Simulation summary

Crystal, Symmetry, Case, Functional, Remark, Result
ordered InTe0.5Se0.5, -, sheet, DFT-PBE, doubtful: it includes the strain energy of another functional's geometry, E_form -0.42 eV/atom
Li2Si, R-3m, "Si_Li⁰ defect (11-fold site), 24-site supercell", MS2, -, density of states within about 0.4 eV of the Fermi energy 0.224 states/eV per atom
chalcopyrite-type ZnSiP2, -, "Zn_P⁰ defect, 32-site supercell", DFT-r2SCAN, doubtful, net spin magnetisation per cell 0.111 μ_B; maximum spin magnetic moment on a single atom 0.008 μ_B
WC-type TaAs(11-20), -, 11.8 Å thick film, DFT-PBE, -, electron work function 4.25 eV